DFT results

- Fe5Pd6Cu in No. 71: r2SCAN nearest neighbours (Pd–Cu) 2.61 Å, nearest neighbours (Fe–Pd) 2.63 Å, nearest neighbours (Fe–Fe) 2.68 Å
- CoSi (cobalt monosilicide) in No. 12: r2SCAN resistivity times mean free path along worst axis 50.4 ×10⁻¹⁶ Ω m²
- Nb3MoMn2 in No. 123: r2SCAN volume 15.8 Å³ per atom
- Sr2Fe2O5 in No. 55: HSE06 sizes of the largest moments within atomic spheres (Fe) 3.78 μB [experiment: Sr2Fe2O5 (Pnma): ordered moment = 4.5 μB (for Fe, 77 K)]
- Zr8Pd3Au in P4/mmm: r2SCAN elastic constant (C11) 208 GPa, elastic constant (C12) 80.9 GPa, elastic constant (C13) 110 GPa, elastic constant (C33) 151 GPa, elastic constant (C44) 65.5 GPa, elastic constant (C66) 43.3 GPa
- FrRbTe5 in No. 8: r²SCAN+rVV10 distance to the next valence band 0.72 eV
- Rh2TeSeBr2 in Cm: r²SCAN + SOC r2SCAN gap with the coupling 0.80 eV
- Rb2Ba2NpO6 in No. 12: r²SCAN+U energy above hull 21 meV/atom, density 5.31 g/cm³
- LuPaO4 in P4/mmm: r2SCAN electrons per atom (filled shells, Pa 5f) 1.5, band centre from the valence band top (filled shells, Pa 5f) -2.26 eV, electrons per atom (filled shells, O 2p) 4.7, band centre from the valence band top (filled shells, O 2p) -2.65 eV
- RbCdP in P63/mmc: r²SCAN+rVV10 electron density of states mass 0.11 m_e, effective density of conduction states at 300 K 8.9e+17 per cm³, distance to the next conduction band 0.59 eV, hole mass 0.41 m_e, hole density of states mass 1.1 m_e, effective density of valence states at 300 K 2.9e+19 per cm³
- GdCrPoO6 in P-31c: r2SCAN energy above hull 140 meV/atom, cohesive energy 5.06 eV/atom, density 7.19 g/cm³, formation energy with spin-orbit coupling -2.006 eV/atom
- Ca2ZnSi3 in No. 69: r2SCAN volume 20.7 Å³ per atom
- La3Th2UN6 in No. 12: r2SCAN resistivity times mean free path along worst axis 37.0 ×10⁻¹⁶ Ω m²
- MnPtAu2 in No. 123: r2SCAN unscreened plasma energy of free electrons 4.53 eV, least unscreened plasma energy over polarisations 3.87 eV, lowest plasmon 21.72 eV, plasmonic quality −ε1/ε2 at 633 nm 0.38, sunlight absorbed by an opaque piece 36 %, daylight through a 10 nm film 18 %
- MgCdSi2As4 in No. 82: r2SCAN r2SCAN gap without the coupling 1.58 eV
- Sr2PtSn6 in No. 164: r2SCAN resistivity times mean free path along worst axis 27.9 ×10⁻¹⁶ Ω m²